First-principles data

When a V atom (bonded to O and 3 Cl, and to O of the surface) of intact adsorbed VOCl3 on α-cristobalite SiO2(101) with 4.9 single silanols per nm² (coverage 0.61 per nm²) is calculated with PBEsol ΔSCF on r2SCAN+rVV10 geometries (remark: its lab check passed, but had no case like this; its calibration, in a metal, may not carry over; less sure, as electrons probably drifted into a level that the hole pulls down; less sure for a transition metal in a compound), the core-level V 2p3/2 binding energy (from the vacuum level of the adsorbate-free surface, calibrated to one measured line) is 523.04 eV.

When F interstitial in amorphous InGaZnO₄ (cooling rate 3 K/ps) (at a site where it rests at charge -1 as a fluoride ion, with F bonded to Zn at 2.09 Å, Ga at 2.13 Å, In at 2.32 Å, Fermi level at the conduction band minimum, against ½F2) is calculated with HISS (remark: a learned potential made the glass; not checked against measurements; one site in one model), the formation energy (charge -1) is -3.59 eV.

When Sc on Hf's site in monoclinic HfO2 (P21/c) (charge -1, no free-carrier scattering, 1e20 defects/cm³, averaged over directions) is calculated with r2SCAN + T-matrix and Boltzmann transport (remark: this method missed its lab check on dopants that give free carriers; the host's anharmonic force constants fit less well than usual), the lattice thermal conductivity at 300 K (with only the defect's mass change) is 12.3 W/(m K).

We ran rev-vdW-DF2 on the reaction RuCp2* + H* → Ru(Cp)* + CpH* on Ru(0001) precovered with 10.1 H per nm² (in-plane cell area 1.59 nm²) (remark: this method missed its lab check on clean surfaces' barriers; the search may have missed a lower arrangement of the layer; the path may rise further; only an estimate, as no saddle converged) and found that its activation barrier from the separately adsorbed reactants is 1.80 eV.

We ran r2SCAN+rVV10 on the reaction MoO2Cl2 → MoO2Cl* + Cl* at a full inhibitor layer of butylphosphonic acid (bound by BuPO3H2 → PC4H10O3* + ½ H2; 5.6 per nm²), less one molecule per cell, on bare TiN(100) (1.78 nm² cell) (remark: not checked against measurements) and found that its transition-state energy (relative to the separated reactants) is 0.06 eV, its shift of the transition-state energy by the inhibitor (inhibited less uninhibited surface, each at its best site) is 4.02 eV and its reaction energy (from the separated reactants to the adsorbed products) is -0.33 eV.

When SiH₃-covered Mo(321) (in-plane cell area 1.11 nm²) is calculated with optB88-vdW//rev-vdW-DF2, the mean formation energy per adsorbate (0.9 per nm², against SiH4(g) and H2(g)) is -2.24 eV, the mean formation energy per adsorbate (2.7 per nm², against SiH4(g) and H2(g)) is -2.26 eV, the mean formation energy per adsorbate (7.2 per nm², against SiH4(g) and H2(g)) is -1.78 eV, the mean formation energy per adsorbate (8.1 per nm², against SiH4(g) and H2(g)) is -1.56 eV and the mean formation energy per adsorbate (10.8 per nm², against SiH4(g) and H2(g)) is -0.89 eV.

When interstitial Ti in diamond cubic Si (Fd-3m) (net spin 2 μB at charge +2 and 3 μB at charge +1) is calculated with DD-r2SCAN (remark: this level is far from its measurements), the transition level above valence band (+2/+1) is 0.06 eV and the transition level below conduction band (+2/+1) is 1.08 eV. Experiment gives Si (Fd-3m) a defect level above the valence band of 0.27 eV (for Ti, double donor +/++, interstitial) and a defect level above the valence band of 0.29 eV (for Ti, double donor, interstitial Ti, trap H180, apparent activation energy, DLTS).

When a free-standing (101) film of 4 cation layers cut from anatase (I41/amd) TiO2 (2×1 cell, with 2 HF taken up on each face per 39 Å² cell) is calculated with r2SCAN+rVV10 (remark: not checked against measurements), the mean bond length in cation layer 1 (counted from the surface, mean of both faces) is 1.932 Å and the mean bond length in cation layer 2 (counted from the surface, mean of both faces) is 1.946 Å.

When Sn on W's site in free-standing monolayer 2H-WSe2 is calculated with rev-vdW-DF2 (remark: not checked against measurements), the formation energy when neutral (from α-Sn and bcc W) is 4.19 eV.